Simulation summary

With GGA-PBEsol, we obtain for HfAgZn2 in Fm-3m an elastic constant C44 of 64.04 GPa, a Poisson's ratio (Hill average) of 0.349, a longitudinal speed of sound in a polycrystal of 4.053 km/s, a transverse speed of sound in a polycrystal of 1.952 km/s and an elastic Debye temperature of 259.3 K. With GGA-PBEsol, we obtain for CeIrAl4Ga2 in P4/mmm an elastic constant C44 of 67.22 GPa, a Poisson's ratio (Hill average) of 0.258, a longitudinal speed of sound in a polycrystal of 5.284 km/s, a transverse speed of sound in a polycrystal of 3.017 km/s and an elastic Debye temperature of 380.6 K. With GGA-PBEsol, we obtain for YSc4N5 in I4/m an elastic constant C44 of 153.3 GPa, a Poisson's ratio (Hill average) of 0.197, a longitudinal speed of sound in a polycrystal of 9.209 km/s, a transverse speed of sound in a polycrystal of 5.658 km/s and an elastic Debye temperature of 815.7 K. Calculations on Ta2Nb2CN in P3m1 with PET-OMAD-S (machine-learned potential) yield an elastic constant C44 of 60.01 GPa, a Poisson's ratio (Hill average) of 0.337, a longitudinal speed of sound in a polycrystal of 5.352 km/s, a transverse speed of sound in a polycrystal of 2.653 km/s and an elastic Debye temperature of 372.6 K. Calculations on Hg3MgSe2Te2 in R3m with PET-OMat-S (machine-learned potential) yield an elastic constant C44 of 11.33 GPa, a Poisson's ratio (Hill average) of 0.337, a longitudinal speed of sound in a polycrystal of 2.879 km/s, a transverse speed of sound in a polycrystal of 1.428 km/s and an elastic Debye temperature of 148.9 K. With PET-OMat-S (machine-learned potential), we obtain for Ba2Zn7In in P-4m2 (remark: doubtful: it relaxed to a cell whose proportions differ from the given one's by over 8%) an elastic constant C44 of 21.30 GPa, a Poisson's ratio (Hill average) of 0.339, a longitudinal speed of sound in a polycrystal of 3.097 km/s, a transverse speed of sound in a polycrystal of 1.529 km/s and an elastic Debye temperature of 177.9 K. With PET-OMat-S (machine-learned potential), we obtain for CaZrSeO6 in P312 (on the lattice of CaZrTeO6) an elastic constant C44 of 24.02 GPa, a Poisson's ratio (Hill average) of 0.275, a longitudinal speed of sound in a polycrystal of 5.480 km/s, a transverse speed of sound in a polycrystal of 3.051 km/s and an elastic Debye temperature of 418.0 K. With SevenNet-0 (machine-learned potential), we obtain for Cr4Al23 in P6_3/mmc an elastic constant C44 of 17.02 GPa, a Poisson's ratio (Hill average) of 0.392, a longitudinal speed of sound in a polycrystal of 6.012 km/s, a transverse speed of sound in a polycrystal of 2.534 km/s and an elastic Debye temperature of 340.9 K. With MACE-MPA-0 (machine-learned potential), we obtain for Sn2TiO4 in P42/mbc (remark: doubtful: the cell is unstable against strain in DFT) an elastic constant C44 of 19.36 GPa and a Poisson's ratio (Hill average) of 0.402. Calculations on Fe4CoNi3 in P4mm with MACE-MPA-0 (machine-learned potential) yield an elastic constant C44 of 111.5 GPa, a Poisson's ratio (Hill average) of 0.351, a longitudinal speed of sound in a polycrystal of 5.531 km/s, a transverse speed of sound in a polycrystal of 2.651 km/s and an elastic Debye temperature of 393.0 K. With GGA-PBEsol, we obtain for Rb2LiMnH6 in P-3m1 an elastic constant C44 of 5.18 GPa, a largest spin moment on one atom of 2.043 μB, a magnetocrystalline anisotropy (positive for an easy axis) of -0.077 meV/atom, a magnetocrystalline anisotropy per volume (positive for an easy axis) of -0.862 MJ/m³, a Poisson's ratio (Hill average) of 0.246 and a longitudinal speed of sound in a polycrystal of 3.359 km/s. With PET-OMat-S (machine-learned potential), we obtain for Ir2Ga2Sn in P-3m1 an elastic constant C44 of 27.86 GPa, a Poisson's ratio (Hill average) of 0.382, a longitudinal speed of sound in a polycrystal of 4.026 km/s, a transverse speed of sound in a polycrystal of 1.758 km/s and an elastic Debye temperature of 226.1 K. With GAM, we obtain for Sr2Au2PAs in P-6m2 an elastic constant C44 of 21.22 GPa, a Poisson's ratio (Hill average) of 0.258, a longitudinal speed of sound in a polycrystal of 3.458 km/s, a transverse speed of sound in a polycrystal of 1.975 km/s and an elastic Debye temperature of 222.3 K. With SevenNet-0 (machine-learned potential), we obtain for GaB2NP2 in P3m1 an elastic constant C44 of 31.66 GPa, a Poisson's ratio (Hill average) of 0.344, a Vickers hardness (empirical estimate) of 6.381 GPa, a longitudinal speed of sound in a polycrystal of 6.805 km/s, a transverse speed of sound in a polycrystal of 3.316 km/s and an elastic Debye temperature of 483.8 K. With MACE-MPA-0 (machine-learned potential), we obtain for YPtPdIn in P6_3mc an elastic constant C44 of 35.14 GPa, a Poisson's ratio (Hill average) of 0.334, a longitudinal speed of sound in a polycrystal of 3.917 km/s, a transverse speed of sound in a polycrystal of 1.954 km/s and an elastic Debye temperature of 237.2 K. Calculations on Li6PO5I in F-43m with DFT-LDA yield an elastic constant C44 of 42.34 GPa, a Poisson's ratio (Hill average) of 0.254, a longitudinal speed of sound in a polycrystal of 6.059 km/s, a transverse speed of sound in a polycrystal of 3.479 km/s and an elastic Debye temperature of 520.4 K.